When thermal ALD of CoSi on Co/Si-terminated CoSi(100) from Co(acac)2, then SiHCl3, then H2 (doses: 10 Pa for 2 s then 100 Pa for 10 s then 100 Pa for 10 s, with 5 s purges, acac: acetylacetonate) is calculated with a mean-field microkinetic model on optB88-vdW//rev-vdW-DF2 (worse than guessing on published processes) (remark: this model missed its lab check; growth from the precursor alone may be false; the model has no sink for the precursor's carbon, so any that stays limits growth; some by-products' volatility is assumed; no growth of CoSi; that may be false, as this functional puts deposition too far uphill), the net areal density of Co atoms added per cycle at 200 °C is 0.00 atoms/nm² and the net areal density of Si atoms added per cycle at 200 °C is 0.00 atoms/nm².

When Co(tmeda)Cl2/SiH3Cl thermal ALD of CoSi2 on Si-terminated CoSi2(111) (doses: 10 Pa for 2 s then 100 Pa for 10 s, with 5 s purges, tmeda: tetramethylethylenediamine) is calculated with a mean-field microkinetic model on optB88-vdW//rev-vdW-DF2 (worse than guessing on published processes) (remark: this model missed its lab check; growth from the precursor alone may be false; the precursor already loosens a ligand as it lands; the model has no sink for the precursor's carbon, so any that stays limits growth; some by-products' volatility is assumed; saturation is unsure, as dense layers rebuild the surface; self-limited growth; the amount may depend on the film's assumed reach), the net areal density of Co atoms added per cycle at 200 °C is 6.5 atoms/nm², the net areal density of Si atoms added per cycle at 200 °C is 13 atoms/nm², the net areal density of Co atoms added per cycle at 300 °C is 15 atoms/nm², the net areal density of Si atoms added per cycle at 300 °C is 29 atoms/nm², the net areal density of Co atoms added per cycle at 400 °C is 20 atoms/nm² and the net areal density of Si atoms added per cycle at 400 °C is 41 atoms/nm².

When thermal ALD of Co on Co(0001) from Co(CO)3(NO), then NH3, then H2 (doses: 10 Pa for 2 s then 100 Pa for 10 s then 100 Pa for 10 s, with 5 s purges) is calculated with a mean-field microkinetic model on optB88-vdW//rev-vdW-DF2 (worse than guessing on published processes) (remark: this model missed its lab check; the model has no sink for the precursor's carbon, so any that stays limits growth; unlimited, CVD-like growth from an endless supply of gas, with solid CoN (which is unstable to its elements at 300 °C, and so stands for an impure film) favoured; the precursor alone deposits more if its residues can form a compound), the net areal density of Co atoms added per cycle at 400 °C is 1600 atoms/nm².